When a shorted capacitor of polar (Pca21) ZrO2 (111) between Ru(0001) electrodes (6 cation planes thick, hcp Ru strained to fit the film, abrupt single-domain model, polarization counted from cubic fluorite, with 1/2 F added for each outermost cation at its top interface, at the top electrode) is calculated with LDA on r2SCAN+rVV10 geometries (remark: the same calculation in r2SCAN+rVV10 missed its lab check; rough, as the potential in the film isn't linear; includes any change in the interface's bonding), the n-type SBH difference between polarization states (away from minus toward the electrode) is -0.21 eV.
We ran LAK ΔSCF on r2SCAN geometries on a Zn atom (with a share of the trapped electrons; neighbours O at 1.95, 2.01 and 2.05 Å; nearest metal In at 2.56 Å; 4.64 Å from the defect) at interstitial H (charge -1; as a hydroxyl; nearest metals Zn at 2.5 Å, Zn at 2.7 Å, In at 2.8 Å, Zn at 2.8 Å and In at 3.1 Å) in amorphous In-Zn-O with In:Zn = 1:2 (remark: not checked against measurements; a learned potential made the glass; it may ionize in a larger cell; metals trap two of the electrons, and in HSE06 such forms are almost never as stable as charge +1; includes a lasting rearrangement of the glass; without the cell's charged background, about 0.2 eV higher per unit of positive charge) and found that its Zn 2p core-level binding energy shift relative to the Zn average in the defect-free film is 0.05 eV.
We ran r2SCAN meta-GGA on an O atom (bonded to 2 In, 1 Ga and 1 Zn at 1.98 to 2.25 Å) in amorphous In-Ga-Zn-O (In:Ga:Zn = 3:2:1) (sample 5, generated by quenching, no defect introduced) (remark: such values missed their lab check; a learned potential made the glass; the sign means little, as η is near 1) and found that its oxygen-17 quadrupolar coupling C_Q is -1.95 MHz and its electric field gradient asymmetry parameter is 0.97.
When the Ti–S complex (Ti_Al–S_N) in wurtzite AlN in P6_3mc (0 charge state, spin-1, near-C_3v symmetry) is calculated with r2SCAN on HSE06 geometries, the spin population summed over all Al atoms is 0.24 electrons, the spin population summed over all N atoms is 0.24 electrons, the spin population summed over all S atoms is 0.08 electrons and the spin population summed over all Ti atoms is 1.43 electrons.
We ran HSE06 hybrid DFT on N_O near the a-HfO2/a-InGa3Zn2O8 interface (site with 3 Hf and 1 Zn neighbors in amorphous HfO2, 1.9 Å away from interface 1) (remark: one site in one model; one charge is only metastable; includes a wider rearrangement of the stack; not converged with the cell's size; this method missed its lab check; includes rebonding) and found that its mass-weighted atomic displacement on charge capture or emission, ΔQ (+3/+2) is 47.7 amu^½ Å.
We ran RPBE//r2SCAN+rVV10 on the etch step (*N)2(*NH)Si(NH2) + HF(g) + HF(g) → (*N)(*NH)SiF(NH2) + *NH + HF(g) (HF breaking the Si-N back bond (to *N), with a second HF as the proton's relay) on beta-Si3N4 (0001) surface bearing 6.0 NH2 and 6.0 NH per nm² (surface unit cell of 1.50 nm²) (remark: r2SCAN+rVV10 missed its lab check on barriers; a higher saddle may lie on the way; the saddle covers only a later part of the step; the saddle covers only part of the step) and found that its reverse activation energy from an intermediate is 0.06 eV.
When crystalline GaAlAs2 (P-4m2) with 6.8×10²⁰ cm⁻³ of Be impurities at 6.25% Al-site occupancy (ordered alloy, neutral dopants in a periodic supercell, undoped r2SCAN lattice parameters, without SOC) is calculated with r2SCAN meta-GGA (remark: the same calculation in HSE06 missed its lab check), the calculated ΔE_g on doping (host-like band edges) is -0.034 eV.
When the nearest metal to an H on metal at an O vacancy holding one H (charge -1; with two electrons trapped on metals) in amorphous In-Ga-Zn-O (In:Ga:Zn = 2:3:1) is calculated with HSE06 ΔSCF on r2SCAN geometries (remark: not checked against measurements; a learned potential made the glass; without the cell's charged background, about 0.2 eV higher per unit of positive charge; most sites are probably less stable than at charge +1), the mean shift in In 3d core-electron binding energy (ΔCEBE) across 5 sites where the atom is indium, measured from that element's average in the defect-free film is -0.09 eV, the lowest In 3d chemical shift from the mean indium binding energy in the defect-free film (5 sites where the atom is indium) is -0.49 eV and the maximum ΔE_B(In 3d) over 5 In-occupied sites, referenced to the mean for In in the defect-free film is 0.29 eV.
We ran harmonic transition-state theory on r2SCAN+rVV10//rev-vdW-DF2 on SiCl4* → SiCl3* + Cl* on Si-terminated NiSi2(111) with 15.6 Si/nm² preadsorbed (1.15 nm² surface supercell) (remark: the same calculation in rev-vdW-DF2 missed its lab check on clean surfaces' barriers; may be too fast, as any rise to the separated fragments isn't counted) and found that its log10 of the forward rate coefficient in s⁻¹ at 200 °C is 5.4, its log10 of the forward rate coefficient in s⁻¹ at 300 °C is 6.6, its log10 of the forward rate coefficient in s⁻¹ at 400 °C is 7.5 and its log10 of the reactive sticking coefficient at 300 °C is -6.2.
We ran HSE06 hybrid DFT on the Li–Ga complex (Li_i–Ga_Ge) in diamond-cubic Ge (global-minimum configuration found for each charge state) and found that its relaxation volume in charge state 0 is 7.6 Å3, its strain derivative of the formation energy in charge state 0 under tensile biaxial strain in the (001) plane is -44 meV/%, its strain derivative of the defect formation energy for uniaxial stress along [110] (tensile strain positive), charge state 0, minimum over defect orientations is -24 meV/% and its highest slope of formation energy vs. tensile strain among defect orientations, uniaxial stress along [110], charge 0 is -20 meV/%.
When TiSi2(s) growth from the gas-phase reactants Ti(C6H6)2 + 2 SiHCl3 + 20 H2 with 12 CH4 and 6 HCl as gaseous by-products is calculated with RPBE//rev-vdW-DF2 (remark: this method missed its lab check, putting depositions too far uphill), the electronic energy of reaction is -11.73 eV, the Gibbs free energy of reaction at 200 °C and 1 bar partial pressure of each gas is -7.00 eV, the Gibbs free energy of reaction at 300 °C and 1 bar partial pressure of each gas is -6.58 eV and the Gibbs free energy of reaction at 400 °C and 1 bar partial pressure of each gas is -6.11 eV.
We ran PBEsol on rescaled r2SCAN geometries on a freestanding 1.18-nm-thick (111)-oriented thin film of Mo in Im-3m (13 atomic layers thick, top surface covered by an ordered chlorine overlayer at 5.8 atoms nm⁻²) (remark: this method missed its lab check on elements' work functions) and found that its electron work function W, mean of the top and bottom sides is 4.26 eV.
When an O vacancy near the interface of amorphous HfO2 on monolayer MoS2 (2.1 Å into the amorphous HfO2 from interface 1, total charge +2, reaction: H in the O vacancy + H on a nearby anion → the vacancy + H2) is calculated with r2SCAN+rVV10 (remark: one path at one site in one model; not checked against measurements), the E_a,fwd is 0.61 eV, the activation energy of the reverse reaction is 0.24 eV and the energy change of the reaction (products minus reactants) is 0.38 eV.
When the reaction Si3H8* → SiH3SiHSiH3* + H* on Co/Si-terminated CoSi(100) precovered with 0.6 iPr-dad per nm² (1.56 nm² cell, iPr-dad: 1,4-diisopropyl-1,4-diazabutadiene) is calculated with harmonic transition-state theory on RPBE//rev-vdW-DF2 (remark: an adsorbate has partly split; an adsorbed state may be short-lived; it may split as it lands), the log10 of the forward rate coefficient in s⁻¹ at 200 °C is 10.4, the log10 of the forward rate coefficient in s⁻¹ at 300 °C is 10.9 and the log10 of the forward rate coefficient in s⁻¹ at 400 °C is 11.3.
When Cl at the Σ17 (530)[001] symmetric tilt grain boundary in bcc W (one solute atom per 0.88 nm²) is calculated with r2SCAN meta-GGA (remark: not checked against measurements), the free-surface segregation energy, ΔE_seg^FS, relative to substitutional solute in bulk W, for the lowest-energy site on either fracture surface (negative = segregation favored) is -7.90 eV.
When an N atom (in C6H18N3Sn; bonded to 2 C and Sn, and to Ti of the surface; one of 3 alike) of the adsorbed product of the step Sn(NMe2)4 → Sn(NMe2)3* + NMe2* on pristine TiN(100) (adsorption density 0.86 nm⁻²) is calculated with r2SCAN on r2SCAN+rVV10 geometries (remark: the product may have lower forms), the Bader effective charge of nitrogen in the ground state is -1.23 e and the difference between the highest and lowest initial-state N 1s shifts of like atoms is 0.16 eV.